[a photodiode's simulation (drift-diffusion, with G0W0's gap and AMSET on r2SCAN's bands)] magnesium orthotellurate [R-3], wavelength: 213, thickness: 1200, diameter: 40, bias: 3, gap: G0W0, bands: semilocal: quantum efficiency under 213 nm illumination = 0.00 %, efficiency-bandwidth product = 0.00 GHz